{"formula": "gaseous CoI2", "case": "name: cobalt diiodide", "xc": "G0W0@ωB97X-D3(BJ)//ωB97X-D3(BJ)", "remark": "not checked against measurements", "binding energy of occupied level 7 (counted from the highest, with levels of like energy grouped) [eV]": 11.6, "binding energy of occupied level 8 (counted from the highest, with levels of like energy grouped) [eV]": 12.2, "binding energy of occupied level 9 (counted from the highest, with levels of like energy grouped) [eV]": 13.0, "binding energy of occupied level 10 (counted from the highest, with levels of like energy grouped) [eV]": 14.3, "binding energy of occupied level 11 (counted from the highest, with levels of like energy grouped) [eV]": 14.5, "binding energy of occupied level 12 (counted from the highest, with levels of like energy grouped) [eV]": 15.1}
{"formula": "(101) surface of α-cristobalite SiO₂ with 4.9 Q³ silanols/nm²", "case": "band of the O-H stretch of hydrogen-bonded OH bonded to Si (the 2nd highest in wavenumber of 3 such; one mode per cell) at the reacting site after the step O-H* + Si(nPr)(OMe)3 → O-Si(OMe)3* + C3H8, A_cell = 1.6 nm²", "xc": "r2SCAN+rVV10", "remark": "not checked against measurements; the product may have lower forms", "infrared intensity (per cell, field normal to the surface) [km/mol]": 120}
{"formula": "amorphous In-Ga oxide (In:Ga = 3:1)", "case": "O atom (bonded to 3 In; 2.56 Å from the defect) at interstitial H (charge -1; as H on metal; nearest metals In at 1.8 Å, In at 1.9 Å, Ga at 2.8 Å, In at 3.1 Å and In at 3.4 Å)", "xc": "DFT (r2SCAN)", "remark": "not checked against measurements; a learned potential made the glass; usually not the lowest form at this charge; without the cell's charged background, about 0.2 eV higher per unit of positive charge; with the core hole its sign may differ", "initial-state O 1s binding-energy shift (relative to its element's mean in the defect-free film) [eV]": -0.75, "initial-state O 1s binding-energy shift (relative to the same atom without the defect) [eV]": -0.21}
{"formula": "Al(N(CH3)2)Cl2 adsorbed on Al-terminated Ni2Al3(10-11)", "xc": "optB88-vdW//rev-vdW-DF2", "remark": "the same calculation in rev-vdW-DF2 missed its lab check on binding energies", "harmonic free energy of adsorption at 10 Pa (200 °C) [eV]": -1.56, "harmonic free energy of adsorption at 10 Pa (300 °C) [eV]": -1.27, "harmonic free energy of adsorption at 10 Pa (400 °C) [eV]": -0.99}
{"formula": "isolated Sb adatom on O-covered Mo(110) (0.5 ML O in threefold hollows, 2×1 structure)", "case": "surface reaction allowed", "xc": "RPBE", "remark": "the same calculation in r2SCAN+rVV10 missed its lab check; it reacts with the surface, and a lower structure may well be missing", "binding energy against the free atom (positive if bound) [eV]": 2.54}
{"formula": "H diffusion along the Σ13 (320)[001] symmetric tilt grain boundary in fcc Cu", "xc": "RPBE", "remark": "the same calculation in r2SCAN missed its lab check", "energy of the substitutional H above the most stable state of H there [eV]": 0.18, "energy of the interstitial H above the most stable state of H there [eV]": 0.00}
{"formula": "amorphous In-Ga-Zn oxide (In:Ga:Zn = 2:1:3)", "case": "O atom (bonded to 1 In, 1 Ga and 2 Zn; 2.24 Å from the defect) at interstitial H (charge -1; as H on metal; nearest metals Zn at 1.6 Å, In at 1.9 Å, Zn at 2.4 Å, Zn at 2.5 Å and Ga at 2.9 Å)", "xc": "LAK on r2SCAN geometries", "remark": "such values missed their lab check; a learned potential made the glass; usually not the lowest form at this charge", "quadrupole coupling C_Q of ¹⁷O [MHz]": 1.35}
{"formula": "amorphous GeSe₂ network", "case": "reaction Ge-Se + NH3 → Ge-NH2 + H-Se of one molecule with one Ge-Se bond, breaking one 2.4 Å bond, chosen for its low saddle-point energy, between an attacked Ge with 4 Se ligands and a leaving Se linking 2 Ge at an angle of 79°", "xc": "PBE0-D3(BJ) on r2SCAN+rVV10 geometries", "remark": "the same calculation in r2SCAN+rVV10 missed its lab check on reaction energies; a learned potential made the glass", "reaction energy (from the free gas and the empty glass, negative if favourable) [eV]": 0.20}